When Hf₃Mg₅ [I4/mmm, No. 139] is calculated with LAK, the electronic density of states near the Fermi level (within about 0.2 eV) is 0.860 states/eV per atom.